DFT results

[MACE-MPA-0 (machine-learned potential)] SnTiSr2O6 (P4/mmm, #123): volume = 13.0 Å3/atom